BeS4Zn3 (space group P-43m, no. 215) / DFT (r2SCAN) / E(VB) − E(VB−1): 0.00 eV
AgBrHgS (space group Pmma, no. 51) / r2SCAN+rVV10 / E(VB) − E(VB−1): 0.00 eV
Li2SbSe4Tb (space group P2/m, no. 10) / DFT (r2SCAN) / E(VB) − E(VB−1): 1.23 eV
CsPb(CO3)F (space group P-6m2) / DFT (r2SCAN) / E(VB) − E(VB−1): 0.70 eV
CsNb2NdO7 (space group Pmc21, no. 26) / DFT (r2SCAN) / E(VB) − E(VB−1): 0.00 eV
Ca2PaRb3Se6 (space group C2/m, no. 12) / r2SCAN+rVV10 / E(VB) − E(VB−1): 0.00 eV
BaN2Th (space group P63/mmc, no. 194) / DFT (r2SCAN) / E(VB) − E(VB−1): 0.52 eV
C4H9CdCl3N2O (space group P21/c, no. 14) / r2SCAN+rVV10 / E(VB) − E(VB−1): 0.00 eV
AlF6LiSr (space group P21/c, no. 14) / DFT (r2SCAN) / E(VB) − E(VB−1): 0.00 eV
C11H22N2S4 (space group P21, no. 4) / r2SCAN+rVV10 / E(VB) − E(VB−1): 0.00 eV
C22H20N6O10Zn (space group P-1, no. 2) / r2SCAN+rVV10 / E(VB) − E(VB−1): 0.67 eV
ClORb3 (space group Pnma, no. 62) / r2SCAN+rVV10 / E(VB) − E(VB−1): 0.00 eV